First-principles data

Calculations on TiSi3O8 [R3m] (-4.5% [1-100] uniaxial strain) with GGA-PBEsol yield a calculated minimum vertical band gap of 4.215 eV.
With B3PW91, we obtain for titanium(III) oxide [R-3m] (remark: doubtful: the step to a band edge, which was taken from another method's bands, may not hold here) a calculated minimum vertical band gap of 2.437 eV.